Calculated properties

Task: estimate the PBE+D3(BJ) result for a sheet of TiSSe (P63mc) (1 layer).
Answer: valence band maximum below the vacuum level 6.1 eV